- NiMoV₂ (#123), at 1.5 GPa: DFT-r2SCAN dilatation ΔV/V -0.660 %
- rhombohedral TaBiBa₂O₆: evGW0@PBEsol E_onset (α = 10 μm⁻¹) 4.269 eV, spectral reflectance at 589 nm 14.75 %, index of refraction n for 589 nm light 2.247, extinction coefficient κ (λ = 589 nm) 0.000, index of refraction n for 193 nm light 2.723, extinction coefficient κ (λ = 193 nm) 1.426
- Cd₂MgTe₃ (#5), +4.5% shear strain between [100] and [010]: HISS+SOC CBM effective mass 0.12 mₑ
- SnLa (#63): r²SCAN+SOC density of states within about 0.2 eV of the Fermi energy 0.744 states/eV per atom, Fermi velocity averaged over the Fermi surface 3.476 10⁵ m/s